wurtzite Al₀.₆₇Sc₀.₃₃N with 6.25% Mg on the cation sublattice compensated by V_N on 2.08% of N sites, zero stress, single Al₂₉Sc₁₆Mg₃N₄₇ SQS, homogeneous polarization switching via the nonpolar h-BN-like phase
functional: PBEsol
remark: the same calculation in r2SCAN+rVV10 missed its lab check; real films switch at far lower fields
forward-switching intrinsic Ec, from the steepest gradient of the energy–polarization path: 7.4 MV/cm
backward intrinsic coercive field (maximum-slope estimate from the switching path): 6.6 MV/cm

polar orthorhombic Hf₀.₅Zr₀.₅O₂ (space group 29) with cation-site Sb at 12.5% and compensating O vacancies on 3.12% of the O sublattice, σ = 0, Hf₁₄Zr₁₄Sb₄O₆₂ SQS (one configuration), homogeneous P reversal through Pbcm, O anions traversing the metal planes
functional: r2SCAN+rVV10
remark: this method missed its lab check; real films switch at far lower fields
forward-switching intrinsic Ec, from the steepest gradient of the energy–polarization path: 17.2 MV/cm
backward intrinsic coercive field (maximum-slope estimate from the switching path): 13.9 MV/cm

nonstoichiometric wurtzite-type ZnO in which 4.17% of the oxygen positions are left empty and uncompensated, zero stress, Zn₄₈O₄₆ supercell, homogeneous polarization switching via the layered hexagonal phase
functional: PBEsol
remark: the same calculation in r2SCAN+rVV10 missed its lab check; real films switch at far lower fields
forward-switching intrinsic Ec, from the steepest gradient of the energy–polarization path: 20.1 MV/cm
backward intrinsic coercive field (maximum-slope estimate from the switching path): 20.3 MV/cm

wurtzite GaN with Be on 12.5% of the cation sites and compensating vacancies on 4.17% of the N sites, stress-free, one quasi-random Ga42Be6N46 cell, uniform polarization reversal through the layered hexagonal structure
functional: r2SCAN+rVV10
remark: this method missed its lab check; real films switch at far lower fields
forward-switching intrinsic Ec, from the steepest gradient of the energy–polarization path: 42.5 MV/cm
backward intrinsic coercive field (maximum-slope estimate from the switching path): 39.6 MV/cm

Pca21-phase HfO₂ doped with 6.25% Y and 3.12% Ti (cation-site basis) and containing 1.56% compensating O vacancies (O-site basis), σ = 0, Hf₂₉Y₂TiO₆₃ SQS (one configuration), homogeneous P reversal through Pbcm, O anions traversing the metal planes
functional: r2SCAN+rVV10
remark: this method missed its lab check; real films switch at far lower fields
forward-switching intrinsic Ec, from the steepest gradient of the energy–polarization path: 16.9 MV/cm
backward intrinsic coercive field (maximum-slope estimate from the switching path): 18.2 MV/cm

polar orthorhombic (Pca21) Hf0.5Zr0.5O2 with Nb on 12.5% of the cation sites and N on 6.25% of the anion sites, stress-free, one quasi-random Hf14Zr14Nb4O60N4 cell, uniform polarization reversal with oxygen crossing the cation planes, through Pbcm
functional: r2SCAN+rVV10
remark: this method missed its lab check; real films switch at far lower fields
forward-switching intrinsic Ec, from the steepest gradient of the energy–polarization path: 14.6 MV/cm
backward intrinsic coercive field (maximum-slope estimate from the switching path): 14.5 MV/cm

polar orthorhombic (Pca21) HfO2 with La on 12.5% of the cation sites, Ti on 6.25% of the cation sites and compensating vacancies on 3.12% of the O sites, stress-free, one quasi-random Hf26La4Ti2O62 cell, uniform polarization reversal with the polar and spacer layers swapping roles
functional: PBEsol
remark: the same calculation in r2SCAN+rVV10 missed its lab check; the polar phase is strongly distorted; probably an upper bound; real films switch at far lower fields
forward-switching intrinsic Ec, from the steepest gradient of the energy–polarization path: 8.0 MV/cm
backward intrinsic coercive field (maximum-slope estimate from the switching path): 2.2 MV/cm

polar orthorhombic Hf₀.₅Zr₀.₅O₂ (space group 29) with cation-site Al at 6.25% and compensating O vacancies on 1.56% of the O sublattice, (111) film with εxx = εyy = -1% in the film plane, one Hf₁₅Zr₁₅Al₂O₆₃ SQS supercell, homogeneous reversal via space group Pbcm, O atoms traversing the cation planes
functional: LDA
remark: the same calculation in r2SCAN+rVV10 missed its lab check; real films switch at far lower fields
forward-switching intrinsic Ec, from the steepest gradient of the energy–polarization path: 18.2 MV/cm
backward intrinsic coercive field (maximum-slope estimate from the switching path): 15.8 MV/cm

polar orthorhombic (Pca21) HfO2, (101) film at +2% biaxial strain, uniform polarization reversal through the tetragonal structure
functional: PBEsol
remark: the same calculation in r2SCAN+rVV10 missed its lab check; real films switch at far lower fields
forward-switching intrinsic Ec, from the steepest gradient of the energy–polarization path: 14.2 MV/cm
backward intrinsic coercive field (maximum-slope estimate from the switching path): 13.4 MV/cm

Pca21-phase ZrO₂ with Ta on 12.5% and vacancies on 3.12% of the cation sites, the vacancies compensating the dopant charge, 0 GPa, one Zr₂₇Ta₄O₆₄ quasirandom supercell, spatially uniform +P to −P switching, tetragonal pathway
functional: r2SCAN+rVV10
remark: this method missed its lab check; real films switch at far lower fields
forward-switching intrinsic Ec, from the steepest gradient of the energy–polarization path: 7.8 MV/cm
backward intrinsic coercive field (maximum-slope estimate from the switching path): 10.6 MV/cm

wurtzite Al0.67Sc0.33N with Mg on 8.33% of the cation sites and O on 8.33% of the anion sites, stress-free, one quasi-random Al28Sc16Mg4N44O4 cell, uniform polarization reversal through the layered hexagonal structure
functional: PBEsol
remark: the same calculation in r2SCAN+rVV10 missed its lab check; real films switch at far lower fields
forward-switching intrinsic Ec, from the steepest gradient of the energy–polarization path: 7.0 MV/cm
backward intrinsic coercive field (maximum-slope estimate from the switching path): 7.3 MV/cm

polar Pca2₁ phase of ZrO₂ with 6.25 cat.% Ti, (111) thin film, in-plane biaxial strain +2%, one Zr₃₀Ti₂O₆₄ quasirandom supercell, homogeneous ferroelectric switching with the path passing through the tetragonal polymorph
functional: r2SCAN+rVV10
remark: this method missed its lab check; real films switch at far lower fields
forward-switching intrinsic Ec, from the steepest gradient of the energy–polarization path: 8.1 MV/cm
backward intrinsic coercive field (maximum-slope estimate from the switching path): 8.1 MV/cm

polar orthorhombic Hf₀.₅Zr₀.₅O₂ (space group 29) with cation-site Ga at 6.25% and compensating O vacancies on 1.56% of the O sublattice, (001) film with εxx = εyy = -1% in the film plane, one Hf₁₅Zr₁₅Ga₂O₆₃ SQS supercell, homogeneous reversal via space group Pbcm, O atoms traversing the cation planes
functional: r2SCAN+rVV10
remark: this method missed its lab check; real films switch at far lower fields
forward-switching intrinsic Ec, from the steepest gradient of the energy–polarization path: 15.6 MV/cm
backward intrinsic coercive field (maximum-slope estimate from the switching path): 13.6 MV/cm

polar orthorhombic Hf₀.₅Zr₀.₅O₂ (space group 29) with cation-site Sc at 6.25% and compensating O vacancies on 1.56% of the O sublattice, (111) film with εxx = εyy = +2% in the film plane, one Hf₁₅Zr₁₅Sc₂O₆₃ SQS supercell, homogeneous reversal via space group Pbcm, O atoms traversing the cation planes
functional: LDA
remark: the same calculation in r2SCAN+rVV10 missed its lab check; real films switch at far lower fields
forward-switching intrinsic Ec, from the steepest gradient of the energy–polarization path: 18.9 MV/cm
backward intrinsic coercive field (maximum-slope estimate from the switching path): 18.9 MV/cm

polar orthorhombic (Pca21) Hf0.5Zr0.5O2 with Nd on 12.5% of the cation sites and compensating vacancies on 3.12% of the O sites, stress-free, one quasi-random Hf14Zr14Nd4O62 cell, uniform polarization reversal with oxygen crossing the cation planes, through Pbcm
functional: PBEsol
remark: the same calculation in r2SCAN+rVV10 missed its lab check; real films switch at far lower fields
forward-switching intrinsic Ec, from the steepest gradient of the energy–polarization path: 19.4 MV/cm
backward intrinsic coercive field (maximum-slope estimate from the switching path): 29.0 MV/cm

polar orthorhombic ZrO₂ (space group 29) with cation-site Ba at 3.12% and compensating O vacancies on 1.56% of the O sublattice, (001) film with εxx = εyy = +1% in the film plane, one Zr₃₁BaO₆₃ SQS supercell, homogeneous reversal via space group Pbcm, O atoms traversing the cation planes
functional: LDA
remark: the same calculation in r2SCAN+rVV10 missed its lab check; real films switch at far lower fields
forward-switching intrinsic Ec, from the steepest gradient of the energy–polarization path: 14.8 MV/cm
backward intrinsic coercive field (maximum-slope estimate from the switching path): 14.7 MV/cm